Calculated properties

La3ZnSn2 (space group Cmcm), element: Zn by PBEsol, harmonic → 1D u_rms (Zn, 298 K, PBEsol) 0.124 Å
Y3Ni4Zn2 (space group Amm2), element: Zn by PBEsol, harmonic → 1D u_rms (Zn, 298 K, PBEsol) 0.094 Å